HSE06 run on LaAuO3 in #11 finished: enthalpy of formation = -1.9 eV atom⁻¹
MN12-SX run on Sr2GeO4 in P21/c, Ru substituting for Ge, 1 in 4 finished: calculated electronic gap between occupied and empty levels = 3.002 eV
vdW-DF-C09 run on SrCaPd2Ga4Si2 in #5 finished: enthalpy of formation = -0.6 eV atom⁻¹
r²SCAN run on PtCu2Al2 in #156, point defect Cu_Al^0 (9-fold site), calculated in a cell of 30 atoms finished: mean radial shift ⟨Δr⟩ of the defect's first neighbours (negative if inward) = -0.056 Å, greatest distance moved by any host atom = 0.292 Å
GW (G0W0 from HSE06) run on two-layer pseudowollastonite (CaSiO3) in C2/c, B substituting for Si (site 1 of 2), 1 in 6 finished: calculated electronic gap between occupied and empty levels = 4.551 eV
r²SCAN run on La3Ni in Pnma, (100) surface, 7.0 Å film finished: mean nearest-neighbor separation = 2.739 Å, separation of the film's two opposite outermost atomic planes = 6.106 Å, minimum nearest-neighbour distance = 2.595 Å
HSE06 run on LaRhGe in #12, (010) surface plane, 8.8 Å slab finished: WF = 3.6 eV
r²SCAN run on MgHfCuZn in #216, point defect V_Mg^0, calculated in a cell of 32 atoms finished: mean radial shift ⟨Δr⟩ of the defect's first neighbours (negative if inward) = -0.129 Å, greatest distance moved by any host atom = 0.176 Å
GGA-PBEsol run on IrNi5 in #8, (010) surface plane, 5.1 Å slab finished: surface energy per unit area = 2.8 J/m^2
HSE06 run on DyCo2Si2 in #139 finished: near-Fermi-level density of states (DOS, window half-width ≈ 0.2 eV) = 0.234 states/eV per atom, spin polarization near EF = 0.84 %, largest atomic spin magnetic moment = 5.043 μB
vdW-DF3-opt2 run on Ni3Cu5In4 in #164, (10-10) surface plane, 3.7 Å slab finished: near-Fermi-level density of states (DOS, window half-width ≈ 0.2 eV) = 0.381 states/eV per atom
GGA-PBEsol run on Pt2Au in I4/mmm, (100) surface, 4.2 Å film finished: WF = 5.3 eV
MGGAC run on PtPdNi2Si2 in #99 finished: near-Fermi-level density of states (DOS, window half-width ≈ 0.4 eV) = 0.180 states/eV per atom
r²SCAN run on Cr3Co in #223, point defect V_Co^0, calculated in a cell of 32 atoms finished: mean radial shift ⟨Δr⟩ of the defect's first neighbours (negative if inward) = -0.046 Å, greatest distance moved by any host atom = 0.047 Å
LAK run on HfVMn4 in #216 (remark: doubtful) finished: near-Fermi-level density of states (DOS, window half-width ≈ 0.4 eV) = 0.889 states/eV per atom, spin polarization near EF = 2.76 %, largest atomic spin magnetic moment = 2.345 μB
HSE06 run on Ti3Ir2NiInAl2 in #38, point defect V_Ti^0 (site 1 of 2), calculated in a cell of 27 atoms finished: near-Fermi-level density of states (DOS, window half-width ≈ 0.4 eV) = 0.383 states/eV per atom
HISS+SOC run on AgTeI in C2/m, (100) surface, 10.9 Å film finished: electron affinity = 5.0 eV
GGA-PBEsol run on Sc2Se3 in #70, (010) surface plane, 8.0 Å slab finished: ionization potential = 5.3 eV
GGA-PBEsol run on TiTaMo2 in #99 (remark: without LO-TO splitting) finished: highest Γ-point phonon frequency = 281 1/cm
r²SCAN+rVV10+SOC run on Sc6RuP2 in #189, (10-10) surface plane, 6.2 Å slab finished: surface energy per unit area = 1.2 J/m^2
MACE-MPA-0 (machine-learned potential) run on CrRh5 in P-62m finished: polycrystalline shear modulus in the Voigt-Reuss-Hill approximation = 125.4 GPa, VRH-averaged elastic modulus E = 323.9 GPa, second-order elastic constant C11 = 484.4 GPa, second-order elastic constant C12 = 187.0 GPa, second-order elastic constant C13 = 154.1 GPa, second-order elastic constant C33 = 391.9 GPa
HSE06 run on WB4 in P63/mmc, (10-10) surface, 7.6 Å film finished: near-Fermi-level density of states (DOS, window half-width ≈ 0.2 eV) = 0.215 states/eV per atom
mBEEF run on CdSnBi2 in #122, (110) surface plane, 7.1 Å slab finished: WF = 4.6 eV
HLE16 run on Cs2TlSb in #44, (100) surface plane, 6.9 Å slab (remark: doubtful: so small a gap may close between the k-points) finished: calculated band-gap energy = 0.1 eV
r²SCAN run on FeMoCo16 in #12 finished: near-Fermi-level density of states (DOS, window half-width ≈ 0.4 eV) = 0.850 states/eV per atom, spin polarization near EF = -46.23 %, largest atomic spin magnetic moment = 2.990 μB
GGA-PBEsol run on Sr3In2P4 in #58 finished: enthalpy of formation = -0.8 eV atom⁻¹
r²SCAN run on TlMnCl3 in #62, (010) surface plane, 5.6 Å slab finished: calculated band-gap energy = 3.1 eV
HSE12 run on HfTi3N4 in #12 finished: near-Fermi-level density of states (DOS, window half-width ≈ 0.4 eV) = 0.309 states/eV per atom
GGA-PBEsol run on FePt4 in #166, (10-11) surface plane, 7.1 Å slab finished: surface energy per unit area = 2.2 J/m^2
GGA-PBEsol run on Mg2InPN4 in Pmn21, Ge substituting for In, 1 in 8 finished: cell spin magnetic moment = 0.926 μB, largest atomic spin magnetic moment = 0.099 μB
GGA-PBEsol run on Ti2TaGe2 in #127 finished: near-Fermi-level density of states (DOS, window half-width ≈ 0.4 eV) = 0.487 states/eV per atom, polycrystalline shear modulus in the Voigt-Reuss-Hill approximation = 102.9 GPa, VRH-averaged elastic modulus E = 255.8 GPa, second-order elastic constant C11 = 323.6 GPa, second-order elastic constant C12 = 113.2 GPa, second-order elastic constant C13 = 102.8 GPa
r²SCAN+D3(BJ) run on InGeS3 in #162, nanosheet, 4 monolayers finished: ionization potential = 6.4 eV